Calculated properties

Calculations on Hf5N4 (P-3m1) (no spin) with r2SCAN yield a shear modulus of 149 GPa and a Young's modulus E of 372 GPa.